r²SCAN+rVV10 predicts that P4/mmm BaNb7O9(001) on F-43m ZnS(110) has a shortest distance across of 2.74 Å and an interface dipole of -1.39 eV. r²SCAN+rVV10 predicts that a SbI3/antimonene van der Waals heterostructure has a binding energy of 10.2 meV/Å², a spacing of 3.80 Å and an interface dipole of -0.0227 eV. r²SCAN+rVV10 with HSE06 band edges gives HoTe(100) [Fm-3m]/Zn2SnO4(001) [Imma] [spinel (100)] (remark: this method failed a lab check: a barrier's change between two metals on one substrate; 4f levels left out) an electron barrier of -0.214 eV and a hole barrier of 3.03 eV. r²SCAN+rVV10 with HSE06 band edges predicts that CdBr2(0001) [P6_3mc]/BeTe(111)B [F-43m] has a valence offset (film less substrate) of -1.87 eV and a conduction offset (film less substrate) of -0.369 eV. r²SCAN+rVV10 with HSE06 band edges predicts that Li2S(111) [Fm-3m]/Ta3N5(001) [Cmcm] has a valence offset (film less substrate) of -0.780 eV and a conduction offset (film less substrate) of 1.31 eV. r²SCAN+rVV10 with HSE06 band edges gives CuFeO2(01-12) [R-3m]/Ga2O3(100) [C2/m] a valence offset (film less substrate) of 2.24 eV and a conduction offset (film less substrate) of -0.213 eV. r²SCAN+rVV10 with HSE06 band edges gives a LaOI/Cu2WS4 van der Waals heterostructure (remark: this method failed a lab check: barrier for holes) a hole barrier from the lower sheet into the upper of 0.630 eV. r²SCAN+rVV10 predicts that TmAu(110) [Pm-3m]/HfGe2(010) [Cmcm] has a work of separation of 2.55 J/m², a shortest distance across of 2.70 Å and a contact potential of -1.64 eV. r²SCAN+rVV10 predicts that YCuAl [P-62m] has a work of adhesion to MgO(001) by r2SCAN+rVV10 of 0.84 J/m². r²SCAN+rVV10 gives Cmc21 MoP2(010) on Pnnm PtO2(110) (remark: this method failed a lab check: work of separation) a work of separation of 2.33 J/m². r²SCAN+rVV10 predicts that P-3m1 TiTe2(0001) on I-42d CuInS2(101) has a shortest distance across of 2.63 Å and an interface dipole of -0.152 eV. r²SCAN+rVV10 predicts that Im-3m W(100) on P2/c InNbO4(010) (remark: this method failed a lab check: work of separation) has a work of separation of 2.94 J/m². r²SCAN+rVV10 predicts that Cmcm NiB(010) on P4/mmm Sr2Nb5O9(001) has a work of separation of 1.89 J/m², a shortest distance across of 2.16 Å and a contact potential of 2.24 eV. r²SCAN+rVV10 with HSE06 band edges gives a MoTeSe/WSe2 van der Waals heterostructure an electron barrier from the lower sheet into the upper of -0.628 eV. r²SCAN+rVV10 gives YNbO4(22-1) [C2/c]/SrGeO3(10-1) [C2/c] a work of separation of 1.12 J/m², a shortest distance across of 2.00 Å and an interface dipole of 0.531 eV. r²SCAN+rVV10 gives Pnma YCuS2(100) on P63/mmc MoS2(0001) a work of separation of 0.216 J/m², a shortest distance across of 3.09 Å and an interface dipole of -0.0613 eV.